Simulation summary

Compound; Symmetry; Case; Functional; Remark; a_iso(²⁷Al) [MHz]; ²⁷Al dipolar hyperfine coupling b (A∥ = a_iso + 2b) [MHz]
AlN; -; substitutional phosphorus on the nitrogen site, charge +1, spin 1/2, about C3v symmetry, nucleus: Al with 4 N at 1.86 to 1.92 Å, 4.79 Å from the atom with the most spin, mean of 3 alike; DD-PBE0 on HSE06 geometries; the isotropic part lacks core polarization; 3.96; 1.44
α-Al2O3; R-3c; C on Al's site next to N on O's site, charge -1, spin 1/2, about C1 symmetry, nucleus: Al with 5 O at 1.87 to 1.99 Å and 1 N at 2.01 Å, 2.87 Å from the atom with the most spin; DD-PBE0 on HSE06 geometries; "this charge is never the stable one; the isotropic part lacks core polarization"; 37.7; 2.99